| formula | case | functional | remark | O 1s BE shift (initial state only) vs. mean O BE of the defect-free film [eV] | change in the atom's initial-state O 1s binding energy on introducing the defect [eV] |
|---|---|---|---|---|---|
| a-InGaZnO4 (cooling rate 270 K/ps) | O atom (bonded to 1 Ga and 2 Zn; 3.07 Å from the defect) at an O vacancy holding two H (charge +2; as one H on metal and a hydroxyl; the missing O was bonded to 2 In, 1 Ga and 1 Zn; nearest metals Ga at 1.7 Å, Zn at 2.2 Å, In at 2.3 Å, In at 2.3 Å and In at 3.7 Å) | r2SCAN | not checked against measurements; a learned potential made the glass; without the cell's charged background, about 0.2 eV higher per unit of positive charge; with the core hole its sign may differ | -0.49 | -0.08 |